Formula, Symmetry, Method, Share of the lattice thermal conductivity that is tunnelling between modes at 300 K by the Boltzmann equation in HSE06 [%], Ratio of the best direction's lattice thermal conductivity to the worst's at 300 K by the Boltzmann equation in HSE06, Lattice thermal conductivity in its worst direction at 300 K by the Boltzmann equation in HSE06 [W/(m K)], "Mean width of the phonons, as a share of their frequency, at 300 K by the Boltzmann equation in HSE06 [%]", Mean lattice thermal conductivity in HSE06 at 300 K [W/(m K)]
monoclinic La2OS2, P2_1/c, Boltzmann equation in the hybrid HSE06, 7.66, 1.30, 2.73, 2.02, 3.19